Relaxed structures from a DFT study of the In vacancy at the In core of the 30° Shockley partial in InP (F-43m)

They can include metastable forms and reference structures, such as a clean host or a free molecule. Learned potentials proposed many of the starting structures, and made any amorphous part.

The defect in the dipole's cell (In287P288, charge +2, net moment 1 μB), relaxed in r2SCAN:
575
Lattice="22.3452 -20.4671 0.9988 21.172 20.4671 -0.9253 0 0 16.707" pbc="T T T"
P 13.004 9.793 -0.39
P 27.512 9.785 -0.251
In 15.427 10.646 -0.276
In 29.912 10.632 -0.345
P 15.455 13.215 -0.269
P 17.893 6.396 -0.214
P 25.142 6.377 -0.171
In 20.311 7.234 -0.175
In 27.54 7.236 -0.227
P 20.281 9.79 -0.207
In 22.694 10.634 -0.199
P 22.695 13.19 -0.177
In 25.102 14.039 -0.208
In 17.883 14.052 -0.19
P 22.812 2.97 -0.075
In 17.97 3.843 -0.134
In 25.211 3.823 -0.085
P 17.947 16.613 -0.113
P 25.126 16.594 -0.135
In 20.376 17.473 -0.088
In 15.865 0.446 0.05
P 13.526 -0.477 0.145
P 20.557 -0.424 0.066
P 27.914 -0.412 0.143
In 22.964 0.418 0.068
P 18.303 -3.824 0.213
P 25.597 -3.825 0.236
In 20.711 -2.977 0.188
In 13.551 -3.032 0.292
In 28.015 -2.969 0.308
In 30.345 0.457 0.305
P 30.529 -7.224 0.419
In 11.177 -6.565 0.474
In 32.937 -6.302 0.526
P 11.228 -4.05 0.487
P 32.968 -3.718 0.456
P 8.741 -7.294 0.611
In 6.345 -3.008 0.725
In 35.394 -2.77 0.765
P 6.386 -0.445 0.858
P 35.319 -0.2 0.951
In 4.051 0.469 0.969
P 42.92 -0.433 1.062
In 40.521 0.425 1.114
P 4.407 3.002 1.226
In 6.86 3.832 1.297
In 35.957 3.882 1.444
P 6.921 6.389 1.421
P 35.967 6.434 1.524
P 9.972 -0.637 1.626
In 9.36 7.204 1.625
P 11.894 2.922 1.722
P 33.578 3.025 1.71
In 31.14 7.289 1.725
P 31.136 9.829 1.734
In 11.793 10.673 1.679
P 14.244 6.387 1.776
P 16.649 9.799 1.821
In 26.307 10.634 1.846
In 14.304 3.829 1.857
In 28.803 3.852 1.935
P 21.524 6.382 1.923
P 28.756 6.403 1.857
In 16.666 7.238 1.862
In 23.933 7.229 1.917
P 23.902 9.784 1.888
In 19.07 10.639 1.879
P 19.087 13.199 1.898
P 26.303 13.187 1.867
In 21.503 14.049 1.919
P 19.187 2.981 1.977
P 26.422 2.967 2.007
In 21.597 3.827 2.003
P 21.56 16.607 1.995
In 23.973 17.47 1.978
In 12.243 0.411 2.146
P 19.536 -17.482 2.249
In 21.945 -16.611 2.217
P 16.96 -0.421 2.199
P 24.19 -0.439 2.163
In 19.363 0.433 2.161
In 26.586 0.413 2.159
P 22.011 -14.054 2.316
In 24.429 -13.2 2.331
In 21.998 -6.388 2.348
P 21.934 -3.832 2.282
In 17.108 -2.974 2.306
In 24.347 -2.992 2.303
P 31.775 -0.196 2.344
In 17.21 -13.188 2.368
P 17.2 -10.637 2.41
P 24.454 -10.639 2.371
In 19.613 -9.787 2.366
In 26.876 -9.79 2.425
P 19.585 -7.233 2.358
P 26.879 -7.224 2.404
In 14.756 -6.397 2.441
P 14.714 -3.842 2.407
P 29.297 -3.783 2.405
In 29.303 -6.355 2.484
In 9.961 -3.102 2.469
In 31.693 -2.761 2.467
P 31.727 -10.686 2.575
In 12.376 -9.809 2.554
P 12.359 -7.264 2.599
P 34.156 -7.215 2.621
In 7.534 -6.441 2.707
In 36.576 -6.352 2.787
P 7.559 -3.889 2.763
P 36.616 -3.775 2.829
In 7.816 0.428 2.792
In 39.066 -2.972 2.961
In 36.752 0.456 2.998
P 2.957 -0.437 3.075
P 39.185 -0.408 3.131
In 0.569 0.439 3.116
P 8.134 2.927 3.37
P 37.108 2.978 3.506
In 34.769 7.263 3.629
In 10.593 3.723 3.749
P 10.584 6.309 3.735
In 32.326 3.885 3.758
P 32.36 6.435 3.782
In 13 7.214 3.846
P 13.003 9.791 3.784
In 29.924 10.658 3.833
In 27.546 7.247 3.947
P 27.523 9.798 3.928
In 15.423 10.656 3.892
P 15.441 13.228 3.887
P 15.53 2.975 3.984
P 29.981 2.97 4.028
In 17.955 3.825 4.048
P 17.887 6.383 3.964
P 25.149 6.382 4.007
In 20.305 7.23 4.004
P 20.283 9.789 3.971
In 22.697 10.639 3.978
P 22.711 13.199 3.999
In 17.87 14.056 3.978
In 25.121 14.056 3.969
P 17.927 16.62 4.043
P 25.185 16.617 4.041
In 30.126 0.392 4.146
P 22.818 2.973 4.102
In 25.214 3.828 4.083
In 20.355 17.472 4.083
P 20.599 -0.431 4.241
In 15.669 0.43 4.249
In 22.994 0.423 4.245
P 23.131 -17.473 4.302
In 18.334 -16.613 4.339
In 25.554 -16.611 4.32
P 27.753 -0.455 4.288
P 18.391 -14.056 4.444
P 25.628 -14.054 4.424
In 20.804 -13.198 4.407
P 23.211 -7.238 4.443
In 18.38 -6.389 4.449
P 18.323 -3.836 4.388
P 25.572 -3.845 4.409
In 20.725 -2.984 4.366
P 13.227 -0.432 4.371
In 28.053 -13.211 4.499
P 20.814 -10.641 4.452
P 28.088 -10.647 4.524
In 16.001 -9.797 4.51
In 23.231 -9.795 4.454
P 15.976 -7.247 4.511
In 25.631 -6.402 4.478
In 13.479 -2.982 4.473
In 27.99 -3.003 4.451
P 13.599 -10.664 4.603
In 30.514 -9.804 4.642
P 30.525 -7.228 4.59
P 32.961 -3.745 4.58
In 11.115 -6.354 4.661
In 32.939 -6.332 4.681
P 11.06 -3.765 4.68
P 8.735 -7.26 4.789
In 6.432 -3.003 4.894
In 35.408 -2.993 4.947
P 6.725 -0.441 4.985
In 4.277 0.427 5.115
P 35.692 -0.424 5.212
P 42.823 -0.432 5.226
In 40.426 0.44 5.236
P 4.442 2.981 5.393
In 6.883 3.814 5.454
In 33.481 0.631 5.616
In 35.968 3.917 5.596
P 6.931 6.377 5.583
P 35.973 6.453 5.708
In 9.362 7.201 5.793
P 11.845 2.888 5.929
P 33.555 3.118 5.861
In 31.145 7.268 5.886
P 31.139 9.812 5.901
In 11.791 10.665 5.853
In 14.277 3.799 6.046
P 14.23 6.364 5.957
P 28.756 6.4 6.034
In 16.654 7.229 6.035
P 16.641 9.795 5.99
In 26.305 10.628 6.022
In 28.789 3.851 6.094
P 21.526 6.381 6.099
In 23.934 7.227 6.092
P 23.9 9.781 6.065
In 19.064 10.639 6.051
P 19.082 13.202 6.065
P 26.297 13.18 6.05
In 21.501 14.051 6.088
In 23.974 17.481 6.134
P 19.193 2.981 6.151
P 26.413 2.971 6.19
In 21.602 3.827 6.178
P 21.559 16.612 6.156
P 16.977 -0.43 6.298
In 19.373 0.431 6.3
P 19.509 -17.479 6.418
In 21.925 -16.612 6.391
P 24.182 -0.44 6.363
P 31.358 -0.442 6.354
In 26.572 0.423 6.362
P 21.997 -14.055 6.49
In 17.213 -13.178 6.543
In 24.415 -13.199 6.508
P 24.442 -10.642 6.547
In 19.615 -9.784 6.546
P 19.585 -7.23 6.542
In 21.998 -6.388 6.529
P 14.713 -3.853 6.533
P 21.934 -3.833 6.468
In 17.106 -2.982 6.463
In 24.346 -2.993 6.483
P 17.203 -10.629 6.595
In 26.866 -9.805 6.604
P 26.859 -7.243 6.58
In 14.76 -6.406 6.597
P 29.247 -3.835 6.573
In 31.676 -2.991 6.631
In 12.11 0.404 6.568
P 31.725 -10.689 6.748
In 12.375 -9.82 6.683
P 12.361 -7.276 6.686
In 29.281 -6.401 6.66
P 34.154 -7.222 6.794
In 7.528 -6.455 6.9
In 9.928 -3.101 6.909
In 36.587 -6.403 6.982
P 7.53 -3.908 6.986
P 36.639 -3.83 7.045
In 39.085 -3.003 7.145
P 2.965 -0.422 7.16
In 0.562 0.439 7.225
In 7.681 0.444 7.216
P 39.269 -0.439 7.346
In 36.911 0.484 7.342
P 8.091 2.963 7.571
P 9.933 -0.629 7.735
P 37.097 3.016 7.681
In 34.775 7.307 7.809
In 10.562 3.743 7.944
P 10.574 6.322 7.914
In 32.332 3.936 7.969
P 32.368 6.466 7.969
In 12.995 7.215 8.023
P 13.002 9.79 7.961
In 29.917 10.623 8.008
P 17.892 6.398 8.138
In 27.542 7.235 8.128
P 20.279 9.791 8.145
P 27.514 9.783 8.105
In 15.428 10.639 8.074
P 15.454 13.208 8.079
In 25.1 14.039 8.145
P 15.559 2.98 8.158
P 29.996 3.004 8.201
In 17.97 3.845 8.22
P 25.144 6.378 8.187
In 20.31 7.235 8.178
In 22.693 10.635 8.154
P 22.693 13.191 8.174
In 17.883 14.049 8.158
P 17.948 16.613 8.23
P 25.124 16.594 8.216
P 22.811 2.97 8.284
In 25.208 3.825 8.27
In 20.379 17.475 8.261
P 20.555 -0.425 8.426
In 15.867 0.447 8.406
In 22.961 0.418 8.434
In 30.158 0.471 8.427
P 23.13 -17.475 8.465
In 18.343 -16.603 8.519
In 25.558 -16.616 8.477
In 20.71 -2.978 8.543
P 13.528 -0.478 8.5
P 27.803 -0.451 8.464
P 25.627 -14.059 8.588
P 18.393 -14.049 8.62
In 20.806 -13.196 8.587
P 20.818 -10.64 8.63
In 23.234 -9.794 8.635
P 23.216 -7.237 8.622
In 18.369 -6.379 8.627
P 18.302 -3.824 8.567
P 25.58 -3.84 8.587
In 13.552 -3.033 8.646
In 27.999 -3.008 8.639
In 28.058 -13.228 8.667
P 28.086 -10.662 8.699
In 15.992 -9.78 8.688
P 15.959 -7.228 8.692
In 25.634 -6.399 8.657
P 13.578 -10.614 8.782
In 30.513 -9.819 8.82
P 30.521 -7.241 8.769
In 11.179 -6.567 8.828
P 11.229 -4.053 8.841
P 32.961 -3.771 8.778
In 32.941 -6.366 8.866
P 8.744 -7.301 8.964
In 6.345 -3.009 9.077
In 35.414 -3.015 9.138
P 6.383 -0.445 9.207
In 4.048 0.468 9.314
P 35.694 -0.437 9.435
P 42.904 -0.429 9.405
In 40.508 0.439 9.442
P 4.405 3.001 9.576
In 6.859 3.829 9.649
In 35.985 3.939 9.8
P 6.919 6.386 9.774
P 35.98 6.469 9.879
P 9.971 -0.638 9.979
In 33.547 0.665 10.007
In 9.358 7.198 9.979
In 11.791 10.657 10.035
P 11.893 2.922 10.076
P 33.568 3.151 10.066
P 14.242 6.387 10.131
In 31.153 7.274 10.082
P 31.142 9.816 10.088
In 14.303 3.829 10.211
P 28.764 6.4 10.214
In 16.664 7.238 10.216
P 16.646 9.799 10.177
P 23.901 9.785 10.242
In 19.068 10.638 10.231
In 26.308 10.633 10.201
P 19.085 13.198 10.249
P 26.303 13.186 10.22
P 19.188 2.983 10.332
In 28.799 3.854 10.296
P 21.524 6.383 10.277
In 23.933 7.23 10.273
In 21.502 14.049 10.271
P 21.559 16.608 10.345
In 23.973 17.471 10.329
P 26.426 2.967 10.366
In 21.598 3.828 10.361
P 24.202 -0.438 10.529
In 12.242 0.41 10.499
In 19.366 0.434 10.522
In 26.597 0.419 10.543
P 19.518 -17.475 10.596
In 21.937 -16.613 10.565
P 21.937 -3.829 10.637
P 16.963 -0.42 10.556
P 31.393 -0.432 10.572
P 22.003 -14.056 10.667
In 17.222 -13.169 10.721
In 24.423 -13.207 10.684
P 24.445 -10.647 10.724
In 19.619 -9.779 10.72
P 19.588 -7.226 10.711
In 22 -6.384 10.702
In 17.109 -2.973 10.661
In 24.35 -2.991 10.661
P 17.207 -10.622 10.764
In 26.867 -9.806 10.779
P 26.861 -7.243 10.757
In 14.757 -6.397 10.795
In 29.284 -6.405 10.842
P 14.714 -3.842 10.761
P 29.25 -3.834 10.759
In 9.961 -3.103 10.821
In 31.678 -3.003 10.832
P 31.723 -10.692 10.93
In 12.379 -9.813 10.909
P 12.361 -7.267 10.953
P 34.157 -7.23 10.982
In 7.535 -6.444 11.059
P 7.558 -3.892 11.116
In 7.813 0.428 11.143
In 36.591 -6.412 11.166
P 36.643 -3.839 11.232
In 39.09 -3.006 11.324
P 2.959 -0.436 11.421
P 39.288 -0.441 11.518
In 0.573 0.441 11.457
In 36.935 0.491 11.572
P 8.133 2.926 11.723
P 37.107 3.027 11.874
In 34.787 7.275 12.001
In 10.592 3.723 12.103
P 10.583 6.308 12.091
P 13.001 9.79 12.146
In 32.346 3.926 12.203
P 32.374 6.456 12.16
In 12.998 7.213 12.203
In 29.927 10.652 12.185
P 15.528 2.975 12.337
P 17.885 6.384 12.318
In 27.55 7.243 12.307
P 20.281 9.79 12.323
P 27.525 9.795 12.281
In 15.424 10.644 12.258
In 22.695 10.64 12.331
P 15.446 13.213 12.272
In 17.876 14.042 12.338
In 25.12 14.057 12.321
P 30.007 2.996 12.392
In 17.953 3.826 12.402
P 25.152 6.382 12.361
In 20.303 7.231 12.357
P 22.709 13.2 12.352
P 17.939 16.603 12.41
P 25.184 16.618 12.393
In 20.363 17.466 12.442
P 22.825 2.973 12.458
In 25.221 3.828 12.45
P 23.128 -17.471 12.649
P 20.613 -0.427 12.599
In 15.666 0.43 12.603
In 23.012 0.424 12.616
In 18.353 -16.596 12.702
In 25.553 -16.611 12.67
P 18.327 -3.831 12.743
In 20.73 -2.98 12.722
P 13.226 -0.432 12.725
P 27.821 -0.447 12.653
In 30.184 0.468 12.675
P 25.626 -14.055 12.776
P 18.396 -14.042 12.8
In 20.811 -13.191 12.764
P 20.818 -10.635 12.807
In 23.235 -9.79 12.81
P 23.215 -7.232 12.798
In 18.384 -6.384 12.804
In 25.634 -6.396 12.836
P 25.581 -3.836 12.765
In 13.478 -2.983 12.827
In 28.001 -3.004 12.83
In 28.053 -13.213 12.853
P 28.087 -10.65 12.879
In 16.007 -9.789 12.866
P 15.98 -7.241 12.866
P 13.606 -10.656 12.961
In 30.514 -9.809 13
P 30.524 -7.233 12.95
In 11.115 -6.356 13.014
P 11.059 -3.767 13.033
P 32.97 -3.759 12.968
P 8.737 -7.264 13.142
In 32.944 -6.352 13.05
In 6.431 -3.002 13.246
In 35.43 -2.996 13.328
P 6.724 -0.441 13.337
In 4.277 0.428 13.467
P 35.735 -0.439 13.645
P 42.872 -0.44 13.585
In 40.496 0.446 13.626
P 4.441 2.982 13.744
In 6.882 3.815 13.808
P 6.931 6.379 13.938
In 36 3.922 14.022
P 35.987 6.459 14.077
In 9.363 7.204 14.148
In 11.79 10.676 14.215
P 11.844 2.888 14.283
P 33.586 3.135 14.283
P 14.23 6.364 14.312
In 31.147 7.275 14.26
P 31.139 9.818 14.261
In 33.63 0.639 14.434
In 14.275 3.798 14.4
P 28.762 6.395 14.391
In 16.655 7.226 14.393
In 23.933 7.229 14.445
P 16.644 9.789 14.353
P 23.899 9.783 14.416
In 19.066 10.636 14.408
In 26.305 10.63 14.374
P 19.086 13.197 14.427
P 26.297 13.181 14.402
In 21.503 14.049 14.444
P 19.193 2.982 14.503
P 26.429 2.965 14.546
In 21.601 3.829 14.531
In 28.807 3.844 14.493
P 21.525 6.383 14.45
P 21.563 16.609 14.516
In 23.976 17.481 14.49
In 21.938 -16.606 14.745
P 16.977 -0.43 14.65
P 24.231 -0.429 14.723
In 19.372 0.432 14.651
P 19.524 -17.47 14.776
P 22.004 -14.05 14.845
P 21.943 -3.825 14.823
In 17.107 -2.981 14.816
In 24.357 -2.984 14.844
P 31.411 -0.418 14.803
In 26.642 0.419 14.756
In 17.224 -13.169 14.907
In 24.421 -13.194 14.862
P 24.447 -10.637 14.901
In 19.622 -9.777 14.902
P 19.591 -7.223 14.897
P 26.864 -7.236 14.935
In 22.005 -6.381 14.885
P 14.714 -3.852 14.886
P 29.255 -3.823 14.942
In 12.108 0.404 14.921
P 17.21 -10.621 14.951
In 12.377 -9.818 15.04
In 26.869 -9.798 14.96
P 12.362 -7.273 15.041
In 14.761 -6.404 14.951
In 29.285 -6.39 15.022
In 31.686 -2.984 15.031
P 31.726 -10.685 15.106
P 34.151 -7.21 15.17
In 7.528 -6.454 15.25
P 7.529 -3.907 15.338
In 9.927 -3.101 15.262
In 36.581 -6.379 15.355
P 36.628 -3.811 15.441
In 39.085 -3.011 15.505
P 2.98 -0.423 15.519
In 0.582 0.44 15.593
In 7.678 0.445 15.571
P 39.341 -0.457 15.704
In 36.971 0.397 15.854
P 8.09 2.964 15.925
P 9.932 -0.628 16.089
P 37.147 2.978 16.058
In 34.771 7.307 16.175
In 10.561 3.744 16.298
P 10.575 6.324 16.268
P 32.368 6.467 16.339
In 32.356 3.926 16.408
In 12.995 7.218 16.377
P 15.558 2.98 16.511
P 30.018 2.979 16.569
P 23.136 -17.472 16.821
In 25.563 -16.613 16.832
In 18.358 -16.599 16.887
P 25.632 -14.055 16.943
In 20.816 -13.19 16.944
P 18.406 -14.046 16.979
In 28.062 -13.221 17.022
P 20.825 -10.634 16.985
In 15.993 -9.78 17.043
In 23.241 -9.786 16.99
P 15.96 -7.228 17.046
P 23.225 -7.228 16.976
In 18.37 -6.379 16.981
In 25.644 -6.384 17.015
P 28.092 -10.653 17.053
P 13.579 -10.614 17.139
In 30.516 -9.801 17.176
